Calculated properties

- V_O with 2 N substituting for 2 adjacent O, near the amorphous HfO2/amorphous In2O3 interface, 0.6 Å into the amorphous In2O3 from interface 1: r2SCAN meta-GGA (remark: one site in one model; a metastable level in HSE06; the glass itself may hold the carrier; includes a wider rearrangement of the stack; an unsure charge correction; the same calculation in HSE06 missed its lab check) (+6/+5) charge transition level above the VBM of amorphous In2O3 0.99 eV